DFT results

[DFT (r2SCAN)] HfZr2C2 [C2/c]: EFG V_zz (Hf) = -18.3 ×10²¹ V/m², η_Q(Hf) = 0.34, unsigned quadrupole coupling constant (QCC) of Hf = 1489 MHz, highest ν_NQR(Hf) = 315 MHz, EFG V_zz (C) = -0.43 ×10²¹ V/m², η_Q(C) = 0.22